We ran HSE06 on MgCdSSe in P3m1 (at a pressure of 2 GPa) and found that its theoretical Eg is 2.5 eV.
When InAu2AsS4 in P1 (at a pressure of 4 GPa) is calculated with LDA, the theoretical Eg is 0.4 eV.
We ran MS2 on WMoIrPt in Pmmm and found that its theoretical Eg is 0.0 eV.
We ran HISS+SOC on BaAgSi6 in P4/mmm and found that its theoretical Eg is 0.0 eV.